{"formula": "LiMgNiSn", "sg": "F-43m", "xc": "r2SCAN meta-GGA", "bulk modulus [GPa]": 81}
{"formula": "LiNi5CoO8", "sg": "P-1", "xc": "r2SCAN meta-GGA", "formation energy [eV per atom]": -1.25}
{"formula": "copper cobalt sulfide", "sg": "Fd-3m", "xc": "r2SCAN meta-GGA", "lowest plasma frequency of any direction [eV]": 2.52, "highest plasma frequency of any direction [eV]": 2.52, "root-mean-square Fermi velocity [10⁵ m/s]": 2.43, "resistivity times mean free path [10⁻¹⁶ Ω m²]": 20.2, "resistivity times mean free path, along the best axis [10⁻¹⁶ Ω m²]": 20.2, "resistivity times mean free path, along the worst axis [10⁻¹⁶ Ω m²]": 20.2}
{"formula": "PrAg4Zn", "sg": "F-43m", "xc": "r2SCAN meta-GGA", "formation energy [eV per atom]": -0.14}
{"formula": "CuScP2Se6", "sg": "P31c", "xc": "DFT (PBE)", "formation energy [eV per atom]": -0.52}
{"formula": "Tl2S", "sg": "P31m", "xc": "r2SCAN+rVV10", "bulk modulus [GPa]": 22}
{"formula": "MnIr2B3", "sg": "P-62m", "xc": "r2SCAN meta-GGA", "bulk modulus [GPa]": 296}
{"formula": "Ca2AlAsO6", "sg": "R-3", "xc": "r2SCAN meta-GGA", "formation energy [eV per atom]": -2.71}